Calculated properties

- aminated (001)-oriented monoclinic HfO2 with surface densities of 3.8 nm⁻² for bridging NH2 and 3.8 nm⁻² for bridging OH, Cl atom (bonded to Mo) of intact adsorbed MoO2Cl2, coverage 0.95 per nm²: PBEsol ΔSCF on r2SCAN+rVV10 geometries (remark: not checked against measurements; the surface is metastable, as it has a lower form) Cl 2p3/2 binding energy minus that of Cl bonded to Mo in gaseous MoO2Cl2 -3.13 eV
- bare Si(111), with adatoms and rest atoms (2×2), Cl atom (bonded to Si of the surface) of reacted ZrCl4 (split into Cl3Zr (on Si) and Cl (on Si)), coverage 0.65 per nm²: PBEsol ΔSCF on r2SCAN+rVV10 geometries (remark: not checked against measurements; the real surface's full reconstruction is left out; other products may be lower) Cl 2p3/2 binding energy minus that of Cl bonded to Zr in gaseous ZrCl4 -2.14 eV
- bare α-quartz SiO2(0001), closed by siloxane bridges, Cl atom (in Cl3Hf; bonded to Hf; Cl-Hf 2.30 Å; one of 2 alike) of the adsorbed product of the step HfCl4 → HfCl3* + Cl*, coverage 0.70 per nm²: HSE06 ΔSCF on r2SCAN+rVV10 geometries (remark: not checked against measurements; the product may have lower forms) Cl 2p3/2 binding energy minus that of Cl bonded to Hf in gaseous HfCl4 -1.57 eV